We ran r2SCAN+rVV10 on H₂Si₂O₃ in R-3 and found that its H 1s orbital occupancy per atom is 1.1, its occupied H 1s band center relative to the valence band maximum is -1.88 eV, its Si 3p orbital occupancy per atom is 1.2, its occupied Si 3p band center relative to the valence band maximum is -3.67 eV, its O 2p orbital occupancy per atom is 5.2 and its occupied O 2p band center relative to the valence band maximum is -2.81 eV.
When Tl5ScSe4 in C2/m is calculated with r2SCAN+rVV10, the Tl 6s orbital occupancy per atom is 1.7, the occupied Tl 6s band center relative to the valence band maximum is -5.29 eV, the Tl 6p orbital occupancy per atom is 1.1, the Sc 3d orbital occupancy per atom is 1.6, the Se 4p orbital occupancy per atom is 4.6 and the occupied Se 4p band center relative to the valence band maximum is -2.51 eV.
We ran DFT (r2SCAN) on RhGeRuO₆ in P4₂nm and found that its Rh 4d orbital occupancy per atom is 7.0, its centroid of the occupied Rh 4d PDOS (E_F = 0) is -3.19 eV, its Ge 4s orbital occupancy per atom is 0.6, its centroid of the occupied Ge 4s PDOS (E_F = 0) is -8.84 eV, its Ge 4p orbital occupancy per atom is 0.9 and its centroid of the occupied Ge 4p PDOS (E_F = 0) is -6.34 eV.
When La₂Rh₄InGa₃ in P-4m2 is calculated with DFT (r2SCAN), the Ga 4p orbital occupancy per atom is 2.0 and the centroid of the occupied Ga 4p PDOS (E_F = 0) is -2.83 eV.
We ran DFT (r2SCAN) on Ag₂Zn₃Ga in P-1 and found that its Ag 4d orbital occupancy per atom is 9.8, its centroid of the occupied Ag 4d PDOS (E_F = 0) is -5.60 eV, its Zn 3d orbital occupancy per atom is 10, its centroid of the occupied Zn 3d PDOS (E_F = 0) is -7.94 eV, its Ga 4s orbital occupancy per atom is 1.6 and its centroid of the occupied Ga 4s PDOS (E_F = 0) is -6.77 eV.
We ran DFT (r2SCAN) on Ga₂Mo₃O₁₂ in Pbcn and found that its O 2p orbital occupancy per atom is 4.8 and its occupied O 2p band center relative to the valence band maximum is -1.94 eV.
When PdSi₆₄ in R-3m is calculated with DFT (r2SCAN), the Pd 4d orbital occupancy per atom is 9.4, the occupied Pd 4d band center relative to the valence band maximum is -3.99 eV, the Si 3p orbital occupancy per atom is 2.8 and the occupied Si 3p band center relative to the valence band maximum is -3.83 eV.
When ScFeRuSi2 in I-4m2 is calculated with DFT (r2SCAN), the Si 3p orbital occupancy per atom is 3.1 and the centroid of the occupied Si 3p PDOS (E_F = 0) is -3.91 eV.
When K2Cu2IrO6 in R-3m is calculated with r2SCAN+U, the K 3p orbital occupancy per atom is 6.0, the centroid of the occupied K 3p PDOS (E_F = 0) is -12.73 eV, the Cu 3d orbital occupancy per atom is 9.4, the centroid of the occupied Cu 3d PDOS (E_F = 0) is -3.23 eV, the Ir 5d orbital occupancy per atom is 6.0 and the centroid of the occupied Ir 5d PDOS (E_F = 0) is -5.24 eV.
We ran r2SCAN+U on BiMg₃₀NiO₃₂ in Pmmm and found that its O 2p orbital occupancy per atom is 5.5 and its occupied O 2p band center relative to the valence band maximum is -6.14 eV.
We ran r2SCAN+rVV10 on AcGaSe₂ in P2₁/m and found that its Ga 4s orbital occupancy per atom is 1.5, its occupied Ga 4s band center relative to the valence band maximum is -4.22 eV, its Ga 4p orbital occupancy per atom is 1.4, its Ac 6d orbital occupancy per atom is 1.9, its Ac 5f orbital occupancy per atom is 0.5 and its occupied Ac 5f band center relative to the valence band maximum is -2.18 eV.
We ran r2SCAN+rVV10 on Cd₂Cl₃F in C2/m and found that its Cd 4d orbital occupancy per atom is 10, its occupied Cd 4d band center relative to the valence band maximum is -6.20 eV, its Cl 3p orbital occupancy per atom is 5.6, its occupied Cl 3p band center relative to the valence band maximum is -1.35 eV, its F 2p orbital occupancy per atom is 5.8 and its occupied F 2p band center relative to the valence band maximum is -2.45 eV.
When Cs₂KTl₃Cl₆ in C2/m is calculated with r2SCAN+rVV10, the Tl 6p orbital occupancy per atom is 0.8, the Cl 3p orbital occupancy per atom is 5.6 and the occupied Cl 3p band center relative to the valence band maximum is -1.50 eV.
When Ga₂CrS₄ in P-1 is calculated with r2SCAN+rVV10, the Ga 4s orbital occupancy per atom is 1.0, the occupied Ga 4s band center relative to the valence band maximum is -9.49 eV, the Ga 4p orbital occupancy per atom is 1.6, the Cr 3d orbital occupancy per atom is 4.8, the occupied Cr 3d band center relative to the valence band maximum is -2.46 eV and the S 3p orbital occupancy per atom is 4.6.
We ran DFT (r2SCAN) on Ti2W5 in R-3m and found that its Ti 3d orbital occupancy per atom is 2.9, its centroid of the occupied Ti 3d PDOS (E_F = 0) is -1.61 eV, its W 5d orbital occupancy per atom is 5.0 and its centroid of the occupied W 5d PDOS (E_F = 0) is -2.30 eV.
When Ba₃RhAg in P2₁/m is calculated with DFT (r2SCAN), the Ba 5p orbital occupancy per atom is 6.0, the centroid of the occupied Ba 5p PDOS (E_F = 0) is -14.38 eV, the Rh 4d orbital occupancy per atom is 8.7, the centroid of the occupied Rh 4d PDOS (E_F = 0) is -2.11 eV, the Ag 4d orbital occupancy per atom is 9.9 and the centroid of the occupied Ag 4d PDOS (E_F = 0) is -4.84 eV.